Al incorporated on the Hf sublattice adjacent to Ta incorporated on the Hf sublattice (AlHf–TaHf) in HZO (HfZrO₄) (Pc) (polar orthorhombic phase, Hf and Zr in alternate (001) planes, charge +1, spin 1/2, about C1 symmetry, nucleus: Zr with 7 O at 2.01 to 2.37 Å, 2.37 Å from the atom with the most spin) was studied in DD-PBE0 on HSE06 geometries (remark: the isotropic part is numerically unsure by about 3 MHz; the isotropic part lacks core polarization), where its isotropic hyperfine parameter a for zirconium-91 equals 4.04 MHz.
Ag on Zr's site in monoclinic ZrO2 (P21/c) (charge 0, spin 1/2, about C1 symmetry, nucleus: Zr with 7 O at 2.08 to 2.18 Å, 2.08 Å from the atom with the most spin) was studied in PBEsol on HSE06 geometries (remark: a lower, rearranged state exists; the isotropic part is numerically unsure by about 3 MHz; the isotropic part lacks core polarization), where its isotropic hyperfine parameter a for zirconium-91 equals 11.5 MHz.
Within DD-PBE0 on HSE06 geometries, Mg incorporated on the Hf sublattice adjacent to Zr incorporated on the Hf sublattice (MgHf–ZrHf) in baddeleyite-type hafnium oxide (charge -1, spin 1/2, about C1 symmetry, nucleus: Zr with 7 O at 1.97 to 2.32 Å, part of the defect, 4.33 Å from the atom with the most spin) (remark: this charge is never the stable one; the isotropic part is numerically unsure by about 3 MHz; the isotropic part lacks core polarization) is found to have an isotropic hyperfine parameter a for zirconium-91 of -0.60 MHz.
Within DD-PBE0 on HSE06 geometries, Zr incorporated on the Al sublattice adjacent to the N self-interstitial (Zr_Al–Nᵢ) in wurtzite aluminum nitride (charge +1, spin 1/2, about C1 symmetry, nucleus: Zr with 6 N at 2.03 to 2.66 Å, part of the defect, 2.06 Å from the atom with the most spin) (remark: the isotropic part is numerically unsure by about 3 MHz; the isotropic part lacks core polarization) is found to have an isotropic hyperfine parameter a for zirconium-91 of 9.22 MHz.
F incorporated on the O sublattice adjacent to Zr incorporated on the Si sublattice (FO–ZrSi) in alpha-quartz silica (P3₂21) (charge 0, spin 1/2, about C1 symmetry, nucleus: Zr with 3 O at 1.92 to 1.95 Å and 1 F at 2.24 Å, part of the defect and with the most spin) was studied in PBEsol on HSE06 geometries (remark: hardly checked against measurements for such a metal; this charge is never the stable one; much of the isotropic part may be the PAW potential's error; the isotropic part is numerically unsure by about 3 MHz; the orbital term is left out, and may be large; the isotropic part lacks core polarization), where its isotropic hyperfine parameter a for zirconium-91 equals -352 MHz.
Within r2SCAN on HSE06 geometries, F incorporated on the O sublattice adjacent to a Zr monovacancy (FO–VZr) in zircon (ZrSiO₄) (charge 0, spin 1/2, about C1 symmetry, nucleus: Zr with 8 O at 1.98 to 2.41 Å, 2.41 Å from the atom with the most spin) (remark: this charge is never the stable one; the isotropic part is numerically unsure by about 3 MHz; the isotropic part lacks core polarization; in a test radical the isotropic part was over 25% off the all-electron value) is found to have an isotropic hyperfine parameter a for zirconium-91 of 6.66 MHz.
Within r2SCAN on HSE06 geometries, Zr incorporated on the La sublattice (ZrLa) in A-type lanthanum oxide (charge 0, spin 1/2, about Cs symmetry, nucleus: Zr with 5 O at 2.06 to 2.17 Å, part of the defect and with the most spin) (remark: hardly checked against measurements for such a metal; this charge is never the stable one; much of the isotropic part may be the PAW potential's error; the isotropic part is numerically unsure by about 3 MHz; the orbital term is left out, and may be large; the isotropic part lacks core polarization; in a test radical the isotropic part was over 25% off the all-electron value) is found to have an isotropic hyperfine parameter a for zirconium-91 of -44.5 MHz.
Within DD-PBE0 on HSE06 geometries, Zn incorporated on the Al sublattice adjacent to Zr incorporated on the Al sublattice (ZnAl–ZrAl) in corundum (alumina) (charge -1, spin 1/2, about C1 symmetry, nucleus: Zr with 6 O at 1.96 to 2.23 Å, part of the defect and with the most spin) (remark: hardly checked against measurements for such a metal; much of the isotropic part may be the PAW potential's error; the isotropic part is numerically unsure by about 3 MHz; the orbital term is left out, and may be large; the isotropic part lacks core polarization) is found to have an isotropic hyperfine parameter a for zirconium-91 of 172 MHz.